First-principles data

Formula & System & Functional & Remark & 298 K enthalpy referenced to the isolated reactants [kJ mol⁻¹] \\
\hline
gas-phase WBr5 + Si2H6 silylation product complex before separation into W(SiH3)Br4 and SiH3Br & calculated as a doublet & PBE0-D3(BJ)//ωB97X-D3(BJ) & not checked against measurements; strong spin-orbit coupling is left out & -46.8 \\